{"compound": "HCOOH* dissociating to HCOO* + H* on Ru(10-15) at 1.2 chd/nm²", "system": "1.69 nm² cell, chd: 1,3-cyclohexadiene", "method": "harmonic transition-state theory on RPBE//rev-vdW-DF2", "remark": "any barrier to entering the layer is left out", "log10 of the unblocked reaction probability per gas-surface encounter at 300 °C (no blocking by the layer)": -1.4}
{"compound": "the reaction Mo(PhEt)2* → Mo(cyclo[C(CHCH3)CHCHCHCHCH])(PhEt)* + H* on Mo(321) precovered with 7.8 O per nm²", "system": "1.67 nm² cell, PhEt: ethylbenzene", "method": "harmonic transition-state theory on optB88-vdW//rev-vdW-DF2", "remark": "the same calculation in rev-vdW-DF2 missed its lab check on clean surfaces' barriers; may be too fast, as any rise to the separated fragments isn't counted", "log10 of the unblocked reaction probability per gas-surface encounter at 300 °C (no blocking by the layer)": 0.0}
{"compound": "H2(ad) → 2 H(ad) on the hfac-precovered Rh(211) surface, 2.2 hfac per nm²", "system": "1.78 nm² cell, hfac: hexafluoroacetylacetonate", "method": "harmonic transition-state theory on rev-vdW-DF2", "remark": "this method missed its lab check on clean surfaces' barriers; the search may have missed a lower arrangement of the layer; any barrier to entering the layer is left out", "log10 of the unblocked reaction probability per gas-surface encounter at 300 °C (no blocking by the layer)": 0.0}
{"compound": "reaction Ir(MeCp)(chd)* → Ir(chd)* + (MeCp)* on Ir(211) precovered with 5.5 H per nm²", "system": "1.82 nm² cell, chd: 1,3-cyclohexadiene", "method": "harmonic transition-state theory on r²SCAN+rVV10//rev-vdW-DF2", "remark": "the same calculation in rev-vdW-DF2 missed its lab check on clean surfaces' barriers; may be too fast, as any rise to the separated fragments isn't counted", "log10 of the unblocked reaction probability per gas-surface encounter at 300 °C (no blocking by the layer)": 0.0}